DFT results

monoclinic InSc4Y2N7 [C2/m, monoclinic]; HSE06 hybrid DFT; calculated width of the largest electronic gap close to EF: 1.527 eV; calculated ε(lowest unoccupied) − ε(highest occupied): 1.527 eV
MgCo2V2O8 [C2/m], Sn substituting for V, 1 in 4; PBEsol0; calculated ε(lowest unoccupied) − ε(highest occupied): 2.106 eV; M_tot per cell: 13 μB; maximum local spin moment: 2.934 μB
trigonal SnCd2S2Se [P3m1, trigonal], neutral Se-on-S antisite (next to 6 Cd), 24-atom cell; HSE06 hybrid DFT; calculated width of the largest electronic gap close to EF: 0.344 eV; calculated ε(lowest unoccupied) − ε(highest occupied): 0.344 eV
rhombohedral CdSnO3 (cadmium metastannate) [R3c, rhombohedral]; DFT (PBEsol) (remark: doubtful); static relative permittivity: 16
corundum-type indium oxide [R-3c, rhombohedral]; HSE06 hybrid DFT; calculated width of the largest electronic gap close to EF: 2.700 eV; calculated ε(lowest unoccupied) − ε(highest occupied): 2.700 eV [expt.: band gap 3.0 eV (corundum type, approximate)]
rhombohedral Al10NiMo [R-3, rhombohedral], Rh-for-Ni substitution, 1 in 4; HSEsol; electronic density of states near the Fermi level (within about 0.4 eV): 0.373 states/eV per atom
Co4Ni3 [Immm], (110) surface, 6.0 Å film; r2SCAN meta-GGA; electron work function: 5.0 eV
(11-20) rhombohedral ZnCd2BeS4 surface [R3m, rhombohedral], 7.7 Å film; HSE06 hybrid DFT; calculated direct band gap: 3.144 eV
orthorhombic Rh7PdMo [Imm2, orthorhombic]; MACE-MPA-0 (machine-learned potential); Voigt–Reuss–Hill shear modulus: 126.0 GPa; Young's modulus (Voigt–Reuss–Hill average): 324.0 GPa; maximum zone-centre vibrational frequency of the computational cell: 210.8 cm^-1; formation energy referenced to the I4/mmm phases of MoPd8 and MoRh8: 18.74 meV per atom; Poisson's ratio from the Hill-averaged bulk and shear moduli: 0.286; polycrystalline longitudinal elastic wave velocity vl: 5.979 km s⁻¹
Al4B3P3As4 [R3m], neutral P vacancy (site 1 of 3), 56-atom cell; r2SCAN meta-GGA; maximum local spin moment: 0.093 μB
2H-CuAlO2 [P63/mmc], In substituting for Al, 1 in 18; r2SCAN meta-GGA; substitution energy: 5.0 eV
tetragonal Ga5CoDy [P4/mmm, tetragonal], neutral vacancy on the Ga sublattice (12-fold site), 28-atom cell; DFT (PBEsol); electronic density of states near the Fermi level (within about 0.4 eV): 0.999 states/eV per atom; spin polarization near the Fermi level: -60.26 %; M_tot per cell: 18.91 μB; maximum local spin moment: 4.748 μB
orthorhombic ordered ZrI2.5Cl0.5 [Amm2, orthorhombic], Te-for-I substitution (site 2 of 3), 5% Te; HSE06+D3(BJ); maximum local spin moment: 0.215 μB
Y5AsSb4 [I4/mmm], (100) surface, 8.6 Å film; r2SCAN+SOC; calculated band-gap energy: 0.0 eV
(110) cubic AlCuNiNb surface [F-43m, cubic], 6.3 Å film; r2SCAN meta-GGA; surface energy σ: 2.0 J m⁻²
orthorhombic Y2S3 (yttrium sulfide) [Pnma, orthorhombic], (010) surface, 5.7 Å film; HSE06 hybrid DFT; IP: 6.3 eV
triclinic NiSe2V2O10 [P-1, triclinic], neutral vacancy on the O sublattice (site 5 of 5), 30-atom cell; DSH; calculated ε(lowest unoccupied) − ε(highest occupied): 3.510 eV; M_tot per cell: 6 μB; maximum local spin moment: 1.835 μB
(100) tetragonal Ag3Te surface [I4/mmm, tetragonal], 4.3 Å film; r2SCAN meta-GGA; average distance from each atom to its closest neighbor: 2.772 Å; separation of the film's two opposite outermost atomic planes: 3.427 Å; smallest interatomic separation: 2.676 Å
(100) orthorhombic ordered Hg0.8Zn0.2Se0.8Te0.2 surface [Imm2, orthorhombic], 8.6 Å film; SCAN+rVV10 (remark: doubtful: it includes the strain energy of another functional's geometry); surface energy σ: 0.3 J m⁻²
tetragonal MnSr2O3F [P4/nmm, tetragonal]; r2SCAN+rVV10 (remark: not the ground state); magnetic moment per atom: 0.6 Bohr magnetons per atom
Mo3S5Te, Se-for-S substitution (site 3 of 5) in a sheet, 1 in 15; r2SCAN meta-GGA; a: 3.251 Å; b-axis lattice constant: 16.81 Å; thickness t measured between outermost atomic centres: 3.693 Å; average bond length at the dopant site (3 nearest neighbors): 2.541 Å; per-atom area change ΔA/A0: 0.412 %
B2 nickel monoaluminide [Pm-3m, cubic], Ta-for-Ni substitution, 1 in 16; MS-PBEl (remark: doubtful: it includes the strain energy of another functional's geometry); substitution energy: 2.9 eV
Ag2RuSc3, slab model of the (110) surface, about 9 Å thick (on the ordered crystal's own axes), with Cd for the outermost Ag; HSE06 hybrid DFT; calculated band-gap energy: 0.0 eV
MgCdZn2Te4 [P3m1]; r2SCAN meta-GGA; hole effective mass mh* harmonically averaged over directions: 0.321 m₀